Within rev-vdW-DF2 on r2SCAN+rVV10 geometries, the reaction Si-N + H2 → Si-H + H-N of one molecule with one Si-N bond in a-SiCN:H with 39 at.% H (modeled as Si$_{36}$N$_{22}$C$_{28}$H$_{54}$) (single site selected for low E$_{TS}$, d(Si–N) = 1.79 Å, attacked Si bonded to 1 N + 3 C, leaving N to 3 Si, ∠Si–N–Si = 106° and 115° from this bond) (remark: barely checked against measurements; the glass is a bond-switching model; other bonds change too; probably about 0.2 eV too low, to judge by coupled cluster on molecules; the highest of 2 saddles) is found to have a transition-state energy relative to the gas-phase molecule and pristine glass of 1.60 eV and a reaction barrier measured from the molecule's most stable state beside the bond of 1.73 eV.

The reaction Si-Si + H2O → Si-OH + H-Si of one molecule with one Si-Si bond in silicon-rich hydrogenated amorphous silicon nitride (SiN:H) with 13% H (modelled as Si52N56H16) (at one 2.34 Å bond picked as typical, with the attacked Si bonded to 3 N and 1 Si, and the leaving Si to 2 N and 2 Si at angles of 98°, 118° and 121° to the bond) was studied in rev-vdW-DF2 on r2SCAN+rVV10 geometries (remark: barely checked against measurements; the glass is a bond-switching model; probably about 0.2 eV too low, to judge by coupled cluster on molecules; leaves out any barrier to the bond's final parting), where its transition-state energy relative to the gas-phase molecule and pristine glass equals 1.66 eV and its reaction barrier measured from the molecule's most stable state beside the bond equals 0.95 eV.

The reaction [C2H5O]* + Mo(PhEt)2 → [C2H5O]Mo(PhEt)* + PhEt (Mo(PhEt)2 = bis(ethylbenzene)molybdenum) at a full inhibitor layer of ethanol (bound by EtOH → C2H5O* + ½ H2; 6.7 per nm²), less one molecule per cell, on bare (110) face of tungsten (1.48 nm² supercell) was studied in r2SCAN+rVV10 (remark: not checked against measurements; from a constrained structure, not a true saddle; the reference layer relaxed to a lower form), where its E$_{TS}$ − E(separated reactants) equals 2.45 eV and its activation energy E$_a$ referenced to the adsorbed state equals 2.97 eV.

The reaction O-H* + MoO2Cl2 → O-MoO2Cl* + HCl at a full inhibitor layer of (dimethylamino)trimethylsilane (bound by SiMe3(NMe2) + H* → SiC3H9* + C2H7N; 2.5 per nm²) on a-HfO$_2$ (6.7 OH/nm²) (1.19 nm² supercell) was studied in HSE06-D3(BJ)//r2SCAN+rVV10 (remark: not checked against measurements; an unconfirmed saddle; one patch of a glass that a learned potential made), where its E$_{TS}$ − E(separated reactants) equals -0.58 eV, its activation energy E$_a$ referenced to the adsorbed state equals 0.85 eV and its ΔE$_{TS}$ = E$_{TS}$(with inhibitor) − E$_{TS}$(without inhibitor), best site on each surface equals 0.57 eV.

The reaction O-H* + HfCp(NMe2)3 → O-Hf(C5H5)(NMe2)2* + HNMe2 (HfCp(NMe2)3 = (cyclopentadienyl)tris(dimethylamido)hafnium) at a full inhibitor layer of HCOOH (bound by HCOOH + OH* → CHO2* + H2O; 4.1 per nm²), less one molecule per cell, on a-SiO$_2$ (4.1 OH/nm²) (1.45 nm² supercell) was studied in optB88-vdW//r2SCAN+rVV10 (remark: not checked against measurements; from a constrained structure, not a true saddle; one patch of a glass that a learned potential made; other bonds change too; the slab has a lower form), where its E$_{TS}$ − E(separated reactants) equals -1.74 eV and its ΔE$_{TS}$ = E$_{TS}$(with inhibitor) − E$_{TS}$(without inhibitor), best site on each surface equals 0.16 eV.

The reaction Hf(NEtMe)4 → C12H31HfN4* + H* (by C-H scission; Hf(NEtMe)4 = tetrakis(ethylmethylamido)hafnium) at a full inhibitor layer of acetylacetone (enol) (bound by Hacac → C5H7O2* + ½ H2; 2.5 per nm²), less one molecule per cell, on bare (0001) face of ruthenium (1.57 nm² supercell) was studied in optB88-vdW//r2SCAN+rVV10 (remark: not checked against measurements), where its E$_{TS}$ − E(separated reactants) equals -0.62 eV, its activation energy E$_a$ referenced to the adsorbed state equals 0.84 eV and its ΔE$_{TS}$ = E$_{TS}$(with inhibitor) − E$_{TS}$(without inhibitor), best site on each surface equals 2.01 eV.

Within rev-vdW-DF2//r2SCAN+rVV10, the reaction O-H* + HfCl4 → O-HfCl3* + HCl at a full inhibitor layer of (dimethylamino)trimethylsilane (bound by SiMe3(NMe2) + H* → SiC3H9* + C2H7N; 2.7 per nm²), less one molecule per cell, on a-Al$_2$O$_3$ (7.2 OH/nm²) (1.11 nm² supercell) (remark: not checked against measurements; one patch of a glass that a learned potential made; the slab has a lower form) is found to have an E$_{TS}$ − E(separated reactants) of -0.67 eV, an activation energy E$_a$ referenced to the adsorbed state of 0.91 eV, a ΔE$_{TS}$ = E$_{TS}$(with inhibitor) − E$_{TS}$(without inhibitor), best site on each surface of 0.65 eV, a final-state energy with products adsorbed, relative to reactants at infinite separation of -0.66 eV and a reaction energy including product desorption, relative to the separated reactants of -0.75 eV.

Within optB88-vdW//r2SCAN+rVV10, the reaction [C5H3N]H* + RuO4 → [C5H3N]ORuO2(OH)* at a full inhibitor layer of pyridine (bound by pyridine → C5H4N* + ½ H2; 4.7 per nm²) on bare (111) face of copper (1.48 nm² supercell) (remark: not checked against measurements) is found to have an E$_{TS}$ − E(separated reactants) of -0.77 eV, an activation energy E$_a$ referenced to the adsorbed state of 1.07 eV and a final-state energy with products adsorbed, relative to reactants at infinite separation of -2.07 eV.